formula  space group  case  functional  remark  result
Nd2Cu2Cd  P4/mbm  (201) surface  RPBE  -  adsorption energy of H by RPBE -0.51 eV; adsorption energy of CH3 by RPBE 0.47 eV; adsorption energy of H less that of CH3 by RPBE -0.98 eV
Tm$_{2}$S$_{3}$  No. 167  -  HSE06  4f levels left out  calculated least direct gap 3.74 eV